Computed values

According to r²SCAN, ScCuAs2 (P4/nmm) (remark: metallic, and in good metals electrons carry most of the heat) has a B/G ratio of 1.96, a P-wave velocity V_P of 5.21 km s⁻¹, a transverse speed of sound of 2.87 km s⁻¹, an average sound speed v_avg of 3.20 km s⁻¹, a characteristic Debye temperature Θ of 371 K and a minimum lattice thermal conductivity κ_min of 0.93 W/(m K).